First-principles data

Calculations on an isolated Al adatom on Al(111) with 0.25 ML of Mg substituted into the surface layer with RPBE (remark: not checked against measurements; the added element's arrangement is assumed) yield an adatom migration barrier for hopping in the most favorable direction of 0.635 eV and an exchange-mechanism migration barrier of the adatom at the surface of 0.644 eV.
With r²SCAN+rVV10, we obtain for a F adatom on Ru(101̄0) (remark: this method missed its lab check on barriers; the slab's magnetism may be an artefact) an adatom migration barrier for hopping in the most favorable direction of 0.154 eV and an activation energy for adatom hopping in the second easiest direction of 0.579 eV.
With rev-vdW-DF2, we obtain for a single F adatom on monolayer h-BN (remark: the same calculation in r2SCAN+rVV10 missed its lab check on barriers) an adatom migration barrier for hopping in the most favorable direction of 0.677 eV.
Calculations on one Pd adatom on TiN(111) fully covered with NH at the bulk-continuation N sites with rev-vdW-DF2 (remark: the same calculation in r2SCAN+rVV10 missed its lab check on barriers; an idealized termination) yield an adatom migration barrier for hopping in the most favorable direction of 0.073 eV.
Calculations on a single In adatom on Ag(111) with RPBE (remark: the same calculation in r2SCAN+rVV10 missed its lab check on barriers) yield an adatom migration barrier for hopping in the most favorable direction of 0.020 eV.
Calculations on a single Co adatom on Mo(110) with Zr in a quarter of its top layer with r²SCAN+rVV10 (remark: not checked against measurements; functionals disagree on its spin; the added element's arrangement is assumed) yield an adatom migration barrier for hopping in the most favorable direction of 0.989 eV.
Calculations on a lone In adatom on an octahedrally coordinated (1T) ZrS₂ monolayer with r²SCAN+rVV10 (remark: this method missed its lab check on barriers; may depend on the cell and k-mesh) yield an adatom migration barrier for hopping in the most favorable direction of 0.118 eV.
With RPBE, we obtain for a single Pd adatom on bare TiC(100) (remark: the same calculation in r2SCAN+rVV10 missed its lab check on barriers) an adatom migration barrier for hopping in the most favorable direction of 0.269 eV.
Calculations on a Ge adatom on Ni(111) with RPBE (remark: the same calculation in r2SCAN+rVV10 missed its lab check on barriers) yield an adatom migration barrier for hopping in the most favorable direction of 0.088 eV.
Calculations on an isolated In atom on a single MoSe₂ layer with DFT-PBEsol (remark: the same calculation in r2SCAN+rVV10 missed its lab check on barriers) yield an adatom migration barrier for hopping in the most favorable direction of 0.106 eV.
Calculations on an individual Ga atom on an uncovered RuAl(110) substrate with RPBE (remark: the same calculation in r2SCAN+rVV10 missed its lab check on barriers) yield an adatom migration barrier for hopping in the most favorable direction of 0.437 eV and an activation energy for adatom hopping in the second easiest direction of 0.747 eV.
With RPBE, we obtain for an isolated Co adatom on Cu(111) with 25% Ag in the top layer (remark: not checked against measurements; the added element's arrangement is assumed) an adatom migration barrier for hopping in the most favorable direction of 0.433 eV.
Calculations on a Na adatom on Ir(111) with RPBE (remark: the same calculation in r2SCAN+rVV10 missed its lab check on barriers) yield an adatom migration barrier for hopping in the most favorable direction of 0.019 eV.
With r²SCAN+rVV10, we obtain for a single Ti adatom on Zn(0001) (remark: this method missed its lab check on barriers; functionals disagree on its spin) an adatom migration barrier for hopping in the most favorable direction of 0.249 eV.
Calculations on a single F adatom on bare CoSi2(111), ending in a Si-Co-Si trilayer with RPBE (remark: the same calculation in r2SCAN+rVV10 missed its lab check on barriers) yield an adatom migration barrier for hopping in the most favorable direction of 1.113 eV.
Calculations on an O adatom on Au(111) with RPBE (remark: the same calculation in r2SCAN+rVV10 missed its lab check on barriers) yield an adatom migration barrier for hopping in the most favorable direction of 0.435 eV.
With DFT-PBEsol, we obtain for a Zn adatom on Rh(100) (remark: the same calculation in r2SCAN+rVV10 missed its lab check on barriers) an adatom migration barrier for hopping in the most favorable direction of 0.650 eV.
With DFT-PBEsol, we obtain for a P adatom on Mg(0001) (remark: the same calculation in r2SCAN+rVV10 missed its lab check on barriers) an adatom migration barrier for hopping in the most favorable direction of 0.212 eV.
With HSE06//r²SCAN+rVV10, we obtain for one adsorbed copper atom on a dimerized Ge(100)-(2×1) surface whose dimer atoms each carry a single hydrogen atom (remark: the same calculation in r2SCAN+rVV10 missed its lab check on barriers; the adatom is metastable, as it's lower once it enters or rearranges the surface; it may sink or react before it hops; the program warned about an electronic state) an adatom migration barrier for hopping in the most favorable direction of 0.729 eV and an activation energy for adatom hopping in the second easiest direction of 0.729 eV.
Calculations on a single Pb adatom on Pd(111) with RPBE (remark: the same calculation in r2SCAN+rVV10 missed its lab check on barriers; the slab's magnetism may be an artefact) yield an adatom migration barrier for hopping in the most favorable direction of 0.098 eV.
Calculations on a single Mn adatom on monolayer 1T-SnS2 with HSE06//r²SCAN+rVV10 (remark: the same calculation in r2SCAN+rVV10 missed its lab check on barriers; the program warned about an electronic state; may depend on the cell and k-mesh) yield an adatom migration barrier for hopping in the most favorable direction of 1.184 eV.
With DFT-PBEsol, we obtain for a single Pt adatom on Ta(110) under 3% of biaxial tension (remark: not checked against measurements) an adatom migration barrier for hopping in the most favorable direction of 0.712 eV.
Calculations on a single Hf adatom on bare θ-TaN(0001), ending in Ta with rev-vdW-DF2 (remark: the same calculation in r2SCAN+rVV10 missed its lab check on barriers) yield an adatom migration barrier for hopping in the most favorable direction of 0.217 eV.
With DFT-PBEsol, we obtain for a single Cl adatom on monolayer WS2 (remark: the same calculation in r2SCAN+rVV10 missed its lab check on barriers) an adatom migration barrier for hopping in the most favorable direction of 0.196 eV.